Calculated properties

* a-In-Ga-O (cation ratio In:Ga = 1:2), O atom (bonded to 2 In and 1 Ga at 1.83 to 2.15 Å), pristine structure from quench run 5: LAK on r2SCAN geometries (remark: such values missed their lab check; a learned potential made the glass) ¹⁷O quadrupole coupling C_Q (eQV_zz/h) 4.32 MHz
* clean GaSb(110), reaction H2Se(g) → SeH* + H* (dissociative adsorption; SeH goes to the Ga atom and H to the Sb atom) at two bonded surface atoms (bare Ga and bare Sb), 1.58 nm² cell: RPBE//r2SCAN+rVV10 (remark: not checked against measurements) reactant adsorption energy (negative if bound) -0.22 eV, reaction energy relative to the separated reactants -0.36 eV
* extra Ni atom in organosilicate glass (SiCOH) whose bridges are one-quarter CH2, q = 0, cell-to-cell mean: r2SCAN (remark: the glass is a bond-switching model) Q_Bader(Ni) at the saddle point of the migration path 0.27 e, total magnetisation at the diffusion saddle point 0.0 μ_B, nearest-neighbour distance of Ni at the migration saddle point 1.53 angstrom, strain energy of the glass at the transition state of migration 1.40 eV
* fluorinated α-Al2O3(0001) with 10.2 F/nm², reaction Al(OiPr)2* + F* → Al vacancy + AlF(OiPr)2(g) at a top Al atom (originally bonded to 3 F and 3 O), with surface reconstruction, 1.37 nm² surface cell: ωB97M-V//r2SCAN+rVV10 (remark: not checked against measurements; the surface has many rebuilt forms, and lower ones may exist) energy to desorb the etch product 6.89 eV
* gaseous ZnCl2(OH2), name: aquadichlorozinc: binary-encounter-Bethe (BEB) theory on G0W0 levels//ωB97X-D3(BJ) (remark: this method missed its lab check) total electron-impact ionization cross section at the peak 12.1 Å²
* polar orthorhombic Hf0.75Zr0.25O2 (space group 29) with a cation-site Ti fraction of 3.12%, cell and ions relaxed to zero stress, single Hf23Zr8TiO64 SQS cell: HSE06 (remark: not checked against measurements) ε∞ (mean) 4.53
* rutile TiO2 supercell (16 formula units) with 1 B substituting for Ti and 1 F for O, lowest-energy configuration found, relaxed to zero stress, space group P1, parent rutile axes with a ≤ b: LDA (remark: not checked against measurements; the rutile cell can't hold a distortion that may lower it; the cell is polar, so this may be a frozen ferroelectric's response; undoped rutile TiO2 comes out much too soft; includes local shifts around the defects) ionic polarisation using formal charges 16.4 μC/cm²
* hydroxylated anatase TiO2(001), with 4.7 terminal OH per nm², Cl atom (bonded to Hf) of intact adsorbed HfCl4, coverage 0.78 per nm²: r2SCAN+rVV10 (remark: the real surface's full reconstruction is left out) r(Cl-Hf) 2.34 angstrom, vertical distance above the highest heavy atom of the adsorbate-free surface 3.2 angstrom
* H-transfer step from adsorbed CH3C(O)O to the Pt(111) surface, CH3C(O)O* → CH2C(O)O* + H*: harmonic transition-state theory on optB88-vdW//rev-vdW-DF2 (remark: the same calculation in rev-vdW-DF2 missed its lab check on barriers) log10(kf/s⁻¹) at 200 °C -3.1, log10(kf/s⁻¹) at 300 °C -0.5, log10(kf/s⁻¹) at 400 °C 1.4, log10 of the backward rate constant in site⁻¹ s⁻¹ at 300 °C and unit coverages 5.6
* Si(111) slab with every first-layer Si singly terminated by H, O atom (in ClOS; bonded to S, and to Si of the surface) of reacted SOCl2 (split into ClOS (on Si) and Cl (on Si)), adsorption density 0.87 nm⁻²: PBEsol ΔSCF on r2SCAN+rVV10 geometries (remark: not checked against measurements; other products may be lower) O 1s binding energy minus that of O bonded to S in gaseous SOCl2 -2.42 eV
* B1 MgO, B–Ti defect pair (B(Mg)–Ti(Mg)), charge -1, Cs symmetry, local vibrational mode: the only one, mainly a stretch of O-B: r2SCAN (remark: its lab check passed, but had no case like this) harmonic vibrational frequency shift on substituting ¹⁰B for the defect's ¹¹B 27.0 cm⁻¹, change in harmonic vibrational frequency on ¹⁸O labelling of one ¹⁶O lying 1.37 Å from the B of the defect -26.7 cm⁻¹
* Pd2Si (#189), Ag at the Pd position, lowest-energy inequivalent site: PBEsol on r2SCAN geometries (remark: not checked against measurements) defect formation energy of dissolved Ag, chemical potentials fixed by bulk Ag and bulk Pd 0.96 eV